TiMoN₂ (space group P3̄m1, no. 164), +0.5% biaxial strain in the (0001) plane by PBE => strain along the (0001) plane normal -0.230 %
MgZn₃O₄ (space group P3m1, no. 156), -0.5% biaxial strain in the (0001) plane by PBEsol+D3 => volume 11.6 Å3/atom
Cs₂BaSi₄ (space group Ima2, no. 46) by PBEsol (remark: doubtful: it includes the strain energy of another functional's geometry) => E_f -0.21 eV atom⁻¹
Nb₅S₈, isolated sheet, +1.6% biaxial strain in its plane by PBE => average nearest-neighbour interatomic distance 2.486 Å, thickness t measured between outermost atomic centres 9.505 Å, d_min(Nb–first shell) 2.465 Å, longest Nb bond length in the first coordination shell 2.544 Å